DFT results

C on O's site next to Si on Zr's site in monoclinic ZrO2 in P21/c (charge +3, spin 1/2, on the O site with 3 Zr at a mean 2.09 Å, about C1 symmetry, nucleus: Zr with 7 O at 2.05 to 2.46 Å, 3.21 Å from the atom with the most spin) was studied in HSE06 (remark: the isotropic part lacks core polarization), where its axial ⁹¹Zr hyperfine coupling b (A∥ = a + 2b) equals -2.79 MHz.